At the r2SCAN+rVV10 level, the reaction Al-O + H2 → Al-H + H-O of one molecule with one Al-O bond in a-Al2O3 (transition-state structure, one representative bond of initial length 1.78 Å between the attacked Al (bound to 5 O) and the departing O (bound to 3 Al, at 129° and 136° to the bond)) (remark: a learned potential made the glass; other bonds change too; the attacked bond doesn't fully break; a higher saddle may lie on the way) shows a distance from the attacked Al to the leaving O of 1.86 Å, a distance from the attacked Al to the molecule's attacking H of 1.90 Å, a distance from the molecule's attacking H to the transferred H of 1.52 Å and a distance from the leaving O to the transferred H of 0.99 Å.